Cl substituting for Al at the Σ11 (113)[1-10] symmetric tilt grain boundary in L12 Al3Sc (1.81 solute atoms/nm²) was studied in r2SCAN, where its nearest-neighbour Cl–Sc spacing (minimum) equals 2.51 Å, its nearest-neighbour Cl–Al spacing (minimum) equals 3.08 Å, its chlorine solute charge by Bader partitioning equals -0.92 e and its dilation normal to the GB plane relative to the clean GB equals 0.14 Å.